Task: estimate the ωB97M-V/SMD//B3LYP-D4 with 12 explicit outer waters result for Ge(H3SiO4)2(OH)4²⁻ (aq) (octahedral, singlet, ligand bound by 2 O, protonated at O ×6; ligand, in any protonation state: silicate).
Answer: total IAO charge on the outer water molecules -0.36 e

Q: What does ωB97M-V/SMD//B3LYP-D4 with 12 explicit outer waters give for [MoO(C2H6O7P2)(OH)(H2O)2]⁰(aq) (octahedral, doublet, ligand bound by 2 phosphoryl O, protonated at alcohol O and phosphoryl O ×2; ligand, in any protonation state: 1-hydroxyethane-1,1-diphosphonate)?
A: The total IAO charge on the outer water molecules is 0.25 e.

Task: estimate the ωB97M-V/SMD//B3LYP-D4 with 12 explicit outer waters result for [Hf(C8H4O4)(OH)2(H2O)3]⁰(aq) (pentagonal bipyramidal, singlet, ligand bound by 2 carboxyl O; ligand, in any protonation state: phthalate).
Answer: total IAO charge on the outer water molecules 0.02 e

Task: estimate the ωB97M-V/SMD//B3LYP-D4 with 12 explicit outer waters result for aqueous [La(C6H4O2)(OH)(H2O)4] (pentagonal bipyramidal, singlet, ligand bound by 2 phenolic O; ligand, in any protonation state: catecholate).
Answer: total IAO charge on the outer water molecules -0.20 e